formula, system, theory, remark, result
GeSnSSe3, two-dimensional (2D) nanosheet, GGA-PBE, doubtful, electron affinity 5.64 eV
hexagonal BN, -1.5% uniaxial strain along [1-100], GFN1-xTB (tight binding), -, "E_strained − E_unstrained 5.089 meV/atom; uniaxial stress (+ tensile, − compressive) -11.90 GPa"